GGA-PBEsol predicts that V6CrGa (space group Pm-3) has a formation energy of -0.14 eV per atom.
rVV10 gives ordered NbMoS1.5Se2.5 (space group Cm) a density of states within about 0.4 eV of the Fermi energy of 0.412 states/eV per atom.